Simulation summary

Compound; Symmetry; System; Functional; Calculated max. energy gap near EF [eV]; Calculated gap between the highest occupied and lowest unoccupied levels [eV]
Al3As3InSb; P1; neutral V_Al center (next to 3 As and 1 Sb), 32-atom cell; r2SCAN meta-GGA; 1.038; 0.000